[HSE] Mg2HgO3 (P4/nmm, no. 129) (remark: doubtful: it includes the strain energy of another functional's geometry): formation energy = -1.81 eV/atom
[vdW-DF-cx] ordered Si0.5Ge0.25Sn0.25 (P3m1, no. 156) (remark: doubtful: it includes the strain energy of another functional's geometry): formation energy = 0.11 eV/atom
[PET-MAD-S 1.6 (machine-learned potential)] YNbGe (P4/nmm): formation energy = -0.75 eV/atom
[r²SCAN] AlGaO2 (Cc): formation energy = -2.21 eV/atom
[GGA-PBEsol] NbMoSSe3 (P3m1, no. 156) (remark: doubtful: it includes the strain energy of another functional's geometry): formation energy = -0.83 eV/atom
[HSE] Cu3BS4 (I-42m): formation energy = -0.31 eV/atom
[r²SCAN] SrMgSSe (R3m, no. 160): formation energy = -1.93 eV/atom
[GGA-PBEsol] BaC2N2S2 (C2/c, no. 15): formation energy = -0.47 eV/atom
[GGA-PBEsol] Hg6S2Te3Se (P1, no. 1): formation energy = -0.16 eV/atom
[rev-vdW-DF2] YZr2N3 (I4/mmm): formation energy = -1.95 eV/atom
[r²SCAN+SOC] Y6Zn4GaSn (C2/m, no. 12) (remark: doubtful: it includes the strain energy of another functional's geometry): formation energy = -0.53 eV/atom
[OFR2] ordered HfTa0.5Nb0.5Si0.5Ge0.5 (C2/c, no. 15) (remark: doubtful: it includes the strain energy of another functional's geometry): formation energy = -0.65 eV/atom
[rVV10] Sc2SnP (Cmcm) (remark: doubtful: it includes the strain energy of another functional's geometry): formation energy = -0.95 eV/atom
[DFT-LDA] Mg2La3In (P4/mmm, no. 123) (remark: doubtful: it includes the strain energy of another functional's geometry): formation energy = -0.24 eV/atom
[DFT-LDA] MoSnO2 (C2/m, no. 12) (remark: doubtful: it includes the strain energy of another functional's geometry): formation energy = -1.23 eV/atom
[HSE] Pt3Ge2 (P-3m1, no. 164): formation energy = -0.45 eV/atom
[rev-vdW-DF2] Cu2GeS2Se (Imm2, no. 44) (remark: doubtful: it includes the strain energy of another functional's geometry): formation energy = -0.36 eV/atom
[PET-OMat-S (machine-learned potential)] Tl2SeBr6 (I4/m, no. 87): formation energy = -0.65 eV/atom
[r²SCAN] Sr3Ca3GeO8 (C2/m, no. 12): formation energy = -2.81 eV/atom
[GAM] KAlS2 (P-4m2, no. 115): formation energy = -0.77 eV/atom
[SevenNet-l3i5 (machine-learned potential)] TaAl5 (Cm): formation energy = -0.15 eV/atom
[DFT-LDA] In4NP2As (Pmm2, no. 25): formation energy = -0.13 eV/atom
[GGA-PBEsol] CsKSe (F-43m, no. 216): formation energy = -1.06 eV/atom
[r²SCAN] GeNb3C3Sn (Amm2): formation energy = 0.30 eV/atom